Computed values

[LC-ωPBE-D3(BJ)/SMD//B3LYP-D4] Si–N bond-breaking reaction between HF2⁻ and a cluster mimicking silicon nitride (Si(NH2)F2-N(SiH3)2) under aqueous conditions, 3 additional explicit H₂O, etchant at 1 mol L⁻¹, associative reaction path (remark: this method missed its lab check; the change with temperature is unreliable; probably overstates the barrier, as another protonated group would leave first; ωB97M-V's Si-N barriers are far below those from measured etch rates): log10 of the pseudo-first-order Eyring rate constant per bond in s⁻¹ at 80 °C and 1 mol/L etchant = 3.2
[ωB97M-V/C-PCM//B3LYP-D4] aqueous oxidation of the Si-H bond of Si(OSiH3)3-H (a cluster model of silicon's native oxide) by H2O2 with NH3, +3 explicit H2O, [preassociated etchant] = 1 M, stepwise oxidation (remark: this method missed its lab check; the change with temperature is unreliable): log10(k_Eyring/s⁻¹) per bond at 80 °C with 1 mol/L pre-associated etchant = -2.5
[PBE0-D3(BJ)/SMD//B3LYP-D4] cleavage of the Si(OH)2-Si backbond by F⁻ in water on an edge of the H-capped Si10 cage model of Si(100), 3 additional explicit H₂O, etchant at 1 mol L⁻¹, associative reaction path (remark: this method missed its lab check; the change with temperature is unreliable): log10 of the pseudo-first-order Eyring rate constant per bond in s⁻¹ at 80 °C and 1 mol/L etchant = 5.0
[DLPNO-CCSD(T)/CBS//B3LYP-D4 plus ωB97M-V/SMD solvation] aqueous cleavage of the B-O bond of [B(OH)F2-OSiH3]⁻ (a cluster model of borosilicate glass) by water, 3 further explicit waters, in pure water, dissociative path (remark: this method missed its lab check; the change with temperature is unreliable; rough, as its top isn't a saddle): log₁₀(k_TST/s⁻¹) per bond (pure H₂O, 80 °C) = -4.6, log₁₀(k_TST/s⁻¹) per bond (pure H₂O, 160 °C) = -2.8
[r2SCAN-D4/SMD//B3LYP-D4] aqueous reaction in which a water molecule, assisted by HF, cleaves the Si-F bond of Si(OH)3-F, 3 additional explicit H₂O, etchant at 1 mol L⁻¹, associative reaction path (remark: this method missed its lab check; the change with temperature is unreliable): log10 of the pseudo-first-order Eyring rate constant per bond in s⁻¹ at 80 °C and 1 mol/L etchant = 1.2
[DLPNO-CCSD(T)/CBS//B3LYP-D4 plus ωB97M-V/SMD solvation] Ge–H bond oxidation in GeH(GeH3)2-H (Ge cluster model) by aqueous HO2⁻, one-step oxidation pathway at c_etchant = 1 M, model with 3 additional explicit H₂O (remark: this method missed its lab check; the change with temperature is unreliable; B3LYP-D4 and ωB97M-V disagree, so the saddle may be misplaced; ωB97M-V's barriers for Ge and SiGe are far above those from measured etch rates): log10 of the pseudo-first-order Eyring rate constant per bond in s⁻¹ at 80 °C and 1 mol/L etchant = -4.3
[PBE0-D3(BJ)/SMD//B3LYP-D4] aqueous reaction of the HF2⁻ anion with Zn(OH)(H2O)2-OZn(OH)(H2O)2 (a model cluster for oxides of In, Ga, Zn or Sn, including IGZO and ITO) that breaks the Zn-O bond, microsolvated by 3 extra waters, 1 mol/L etchant, metal binds the entering ligand first (remark: this method missed its lab check; the change with temperature is unreliable; the metal has fewer neighbors than in many solids, so may react far more easily than its film; the metal may hold too few waters; ωB97M-V's barriers on metals are below measured ones; forms with a further bridge, which can be much lower, were left out): log10 of the pseudo-first-order Eyring rate constant per bond in s⁻¹ at 80 °C and 1 mol/L etchant = 6.1
[PBE0-D3(BJ)/SMD//B3LYP-D4] Si-Ge bond breaking by NH3(aq) in SiGe modeled as a Si(GeH3)(OH)2-GeH3 cluster, 3 additional explicit H₂O, etchant at 1 mol L⁻¹, associative reaction path (remark: this method missed its lab check; the change with temperature is unreliable; ωB97M-V's barriers for Ge and SiGe are far above those from measured etch rates): log10 of the pseudo-first-order Eyring rate constant per bond in s⁻¹ at 80 °C and 1 mol/L etchant = 0.6
[PBE0-D3(BJ)/SMD//B3LYP-D4] Si–H bond-breaking reaction of Si(OH)2F-H with HF in water, 3 additional explicit H₂O, etchant at 1 mol L⁻¹, associative reaction path (remark: this method missed its lab check; the change with temperature is unreliable): log10 of the pseudo-first-order Eyring rate constant per bond in s⁻¹ at 80 °C and 1 mol/L etchant = 1.8
[r2SCAN-D4/SMD//B3LYP-D4] the aqueous oxidation of the Si-Ge bond of SiH2(OH)-Ge(SiH3)3 (a cluster model of SiGe) by H2O2, 3 further explicit waters, etchant at 1 mol/L, multistep oxidation (remark: this method missed its lab check; the change with temperature is unreliable; ωB97M-V's barriers for Ge and SiGe are far above those from measured etch rates): log10 of the pseudo-first-order Eyring rate constant per bond in s⁻¹ at 80 °C and 1 mol/L etchant = 2.4
[LC-ωPBE-D3(BJ)/SMD//B3LYP-D4] aqueous cleavage of the Si-O bond of C8H24O4Si4 (SMILES C[Si]1(C)O[Si](C)(C)O[Si:1](C)(C)[O:2][Si](C)(C)O1, between its mapped atoms) by OH⁻, 3 additional explicit H₂O, etchant at 1 mol L⁻¹, associative reaction path (remark: this method missed its lab check; the change with temperature is unreliable): log10 of the pseudo-first-order Eyring rate constant per bond in s⁻¹ at 80 °C and 1 mol/L etchant = -3.0
[PBE0-D3(BJ)/SMD//B3LYP-D4] aqueous etch step in which HF cleaves the Si-O bond of SiF2-O in the ring cluster SiF2O(SiH2O)2 used to model strained SiO2, 3 additional explicit H₂O, etchant at 1 mol L⁻¹, associative reaction path (remark: this method missed its lab check; the change with temperature is unreliable): log10 of the pseudo-first-order Eyring rate constant per bond in s⁻¹ at 80 °C and 1 mol/L etchant = 4.7
[r2SCAN-D4/SMD//B3LYP-D4] Si–O bond cleavage in Si(OH)3-OSi(OH)3 (a cluster model of SiO2) by OH⁻ in aqueous solution, 4 additional explicit H₂O, etchant at 1 mol L⁻¹, associative reaction path (remark: this method missed its lab check; the change with temperature is unreliable): log10 of the pseudo-first-order Eyring rate constant per bond in s⁻¹ at 80 °C and 1 mol/L etchant = 3.5
[PBE0-D3(BJ)/SMD//B3LYP-D4] the aqueous cleavage of the Si-N bond of Si(OH)2F-NHSiH3 (a cluster model of silicon nitride) by HF with H3O⁺, 3 further explicit waters, etchant at 1 mol/L, its parts already together, associative path (remark: this method missed its lab check; the change with temperature is unreliable; ωB97M-V's Si-N barriers are far below those from measured etch rates): log10(k_Eyring/s⁻¹) per bond at 80 °C with 1 mol/L pre-associated etchant = 5.2
[PBE0-D3(BJ)/SMD//B3LYP-D4] Si–O bond cleavage in SiF3-OSi(OH)F2 (a cluster model of SiO2) by HF together with H3O⁺ in aqueous solution, 3 more waters included explicitly, 1 mol dm⁻³ etchant with its components already associated, proceeds associatively (remark: this method missed its lab check; the change with temperature is unreliable): log10(k_Eyring/s⁻¹) per bond at 80 °C with 1 mol/L pre-associated etchant = 4.8
[PBE0-D3(BJ)/SMD//B3LYP-D4] aqueous cleavage of the Si-N bond of Si(OPO(OH)2)(OH)2-NHSiH3 (a cluster model of nitride in phosphoric acid) by HF, 3 additional explicit H₂O, etchant at 1 mol L⁻¹, associative reaction path (remark: this method missed its lab check; the change with temperature is unreliable; ωB97M-V's Si-N barriers are far below those from measured etch rates): log10 of the pseudo-first-order Eyring rate constant per bond in s⁻¹ at 80 °C and 1 mol/L etchant = 7.9
[ωB97M-V/C-PCM//B3LYP-D4] Ga-O bond breaking by HBr(aq) in Ga2O3 modeled as a Ga(OH)2(H2O)-OGa(OH)2(H2O) cluster, 1 M pre-complexed etchant, +3 explicit H2O, new metal-ligand bond forms first (remark: this method missed its lab check; the change with temperature is unreliable; the metal has fewer neighbors than in many solids, so may react far more easily than its film; the metal may hold too few waters; ωB97M-V's barriers on metals are below measured ones; forms with a further bridge, which can be much lower, were left out): log10(k_Eyring/s⁻¹) per bond at 80 °C with 1 mol/L pre-associated etchant = 8.4
[r2SCAN-D4/SMD//B3LYP-D4] the aqueous cleavage of the Si-O bond of Si(SiH3)3-OH (a cluster model of silicon) by HF, 3 further explicit waters, etchant at 1 mol/L, associative path (remark: this method missed its lab check; the change with temperature is unreliable): log10 of the pseudo-first-order Eyring rate constant per bond in s⁻¹ at 80 °C and 1 mol/L etchant = 2.1
[ωB97M-V/C-PCM//B3LYP-D4] aqueous Si-Si cleavage reaction between HF and the Si(OH)3-SiH3 cluster model of silicon, 2 additional explicit H₂O, etchant at 1 mol L⁻¹, associative reaction path (remark: this method missed its lab check; the change with temperature is unreliable): log10 of the pseudo-first-order Eyring rate constant per bond in s⁻¹ at 80 °C and 1 mol/L etchant = -2.9
[r2SCAN-D4/SMD//B3LYP-D4] Si–N bond cleavage in Si(OH)3-N(CH3)2 (a cluster model of SiCN) by OH⁻ in aqueous solution, 3 additional explicit H₂O, etchant at 1 mol L⁻¹, associative reaction path (remark: this method missed its lab check; the change with temperature is unreliable; ωB97M-V's Si-N barriers are far below those from measured etch rates): log10 of the pseudo-first-order Eyring rate constant per bond in s⁻¹ at 80 °C and 1 mol/L etchant = 5.7
[LC-ωPBE-D3(BJ)/SMD//B3LYP-D4] Si–N bond rupture upon H3PO4 attack on the silicon nitride model compound Si(NH2)2F-NHSiH3 in aqueous media, 6 additional explicit H₂O, etchant at 1 mol L⁻¹, associative reaction path (remark: this method missed its lab check; the change with temperature is unreliable; probably overstates the barrier, as another protonated group would leave first; ωB97M-V's Si-N barriers are far below those from measured etch rates): log10 of the pseudo-first-order Eyring rate constant per bond in s⁻¹ at 80 °C and 1 mol/L etchant = 7.1, log10 of the pseudo-first-order Eyring rate constant per bond in s⁻¹ at 160 °C and 1 mol/L etchant = 8.4
[r2SCAN-D4/SMD//B3LYP-D4] aqueous-phase hydrolysis of the Sn-O linkage by H3O⁺ in the Sn(OH)3-OSn(OH)3 cluster representing SnO2, explicit solvation by 4 extra waters, 1 molar etchant, hydrolytic mechanism (remark: this method missed its lab check; the change with temperature is unreliable; the metal has fewer neighbors than in many solids, so may react far more easily than its film; the metal may hold too few waters; ωB97M-V's barriers on metals are below measured ones; forms with a further bridge, which can be much lower, were left out): log10 of the pseudo-first-order Eyring rate constant per bond in s⁻¹ at 80 °C and 1 mol/L etchant = 6.2, log10 of the pseudo-first-order Eyring rate constant per bond in s⁻¹ at 160 °C and 1 mol/L etchant = 7.4
[PBE0-D3(BJ)/SMD//B3LYP-D4] Ge–Cl bond-breaking reaction between the F⁻ anion and Ge(OH)3-Cl with water as solvent, 3 additional explicit H₂O, etchant at 1 mol L⁻¹, associative reaction path (remark: this method missed its lab check; the change with temperature is unreliable): log10 of the pseudo-first-order Eyring rate constant per bond in s⁻¹ at 80 °C and 1 mol/L etchant = 7.6
[DLPNO-CCSD(T)/CBS//B3LYP-D4 plus ωB97M-V/SMD solvation] the aqueous cleavage of the Ge-N bond of Ge(OH)3-NH2 (a cluster model of the oxidised surface of a nitride of Ge) by F⁻, 3 further explicit waters, etchant at 1 mol/L, associative path (remark: this method missed its lab check; the change with temperature is unreliable): log10 of the pseudo-first-order Eyring rate constant per bond in s⁻¹ at 80 °C and 1 mol/L etchant = 3.3
[r2SCAN-D4/SMD//B3LYP-D4] the aqueous cleavage of the Si-N bond of Si(NH2)2F-N(SiH3)2 (a cluster model of silicon nitride) by OH⁻, 3 further explicit waters, etchant at 1 mol/L, associative path (remark: this method missed its lab check; the change with temperature is unreliable; probably overstates the barrier, as another protonated group would leave first; ωB97M-V's Si-N barriers are far below those from measured etch rates): log10 of the pseudo-first-order Eyring rate constant per bond in s⁻¹ at 80 °C and 1 mol/L etchant = 4.1
[r2SCAN-D4/SMD//B3LYP-D4] aqueous reaction Si(NHSiH3)2F-NHSiH3 + HF + HCl (Si–N cleavage, silicon nitride cluster model), 3 more waters included explicitly, 1 mol dm⁻³ etchant with its components already associated, proceeds associatively (remark: this method missed its lab check; the change with temperature is unreliable; ωB97M-V's Si-N barriers are far below those from measured etch rates): log10(k_Eyring/s⁻¹) per bond at 80 °C with 1 mol/L pre-associated etchant = 6.4
[r2SCAN-D4/SMD//B3LYP-D4] NH3-mediated Si–O bond hydrolysis in Si(OSiH3)(OH)2–OSiH3 (SiO2 cluster model) in water, 3 additional explicit H₂O, etchant at 1 mol L⁻¹, associative reaction path (remark: this method missed its lab check; the change with temperature is unreliable): log10 of the pseudo-first-order Eyring rate constant per bond in s⁻¹ at 80 °C and 1 mol/L etchant = 2.5
[r2SCAN-D4/SMD//B3LYP-D4] Si–N bond-breaking reaction between NH2O⁻ and a cluster mimicking silicon nitride (Si(OH)3-NH2) under aqueous conditions, 3 additional explicit H₂O, etchant at 1 mol L⁻¹, associative reaction path (remark: this method missed its lab check; the change with temperature is unreliable; ωB97M-V's Si-N barriers are far below those from measured etch rates): log10 of the pseudo-first-order Eyring rate constant per bond in s⁻¹ at 80 °C and 1 mol/L etchant = 6.8
[LC-ωPBE-D3(BJ)/SMD//B3LYP-D4] Si–Si bond cleavage by aqueous HF2⁻ at the (100)-like Si(OH)2-Si edge site of the H-terminated Si10 cage cluster, 3 additional explicit H₂O, etchant at 1 mol L⁻¹, associative reaction path (remark: this method missed its lab check; the change with temperature is unreliable): log10 of the pseudo-first-order Eyring rate constant per bond in s⁻¹ at 80 °C and 1 mol/L etchant = 2.3
[PBE0-D3(BJ)/SMD//B3LYP-D4] F⁻-induced cleavage of the Si–O bond in a Si(OH)3-OGe(OH)3 cluster representing the oxide of SiGe in water, 3 additional explicit H₂O, etchant at 1 mol L⁻¹, associative reaction path (remark: this method missed its lab check; the change with temperature is unreliable): log10 of the pseudo-first-order Eyring rate constant per bond in s⁻¹ at 80 °C and 1 mol/L etchant = 3.5
[r2SCAN-D4/SMD//B3LYP-D4] aqueous cleavage of the Si-Si bond of Si(OSiH3)(SiH3)2-SiH3 (a cluster model of silicon under its native oxide) by F⁻, 3 additional explicit H₂O, etchant at 1 mol L⁻¹, associative reaction path (remark: this method missed its lab check; the change with temperature is unreliable): log10 of the pseudo-first-order Eyring rate constant per bond in s⁻¹ at 80 °C and 1 mol/L etchant = -1.3
[ωB97M-V/C-PCM//B3LYP-D4] AcOOH-mediated oxidation of the silicon model compound SiH2F–SiH3 at its Si–Si bond in water, 3 additional explicit water molecules, 1 M etchant, stepwise oxidation (remark: this method missed its lab check; the change with temperature is unreliable): log10 of the pseudo-first-order Eyring rate constant per bond in s⁻¹ at 80 °C and 1 mol/L etchant = -1.5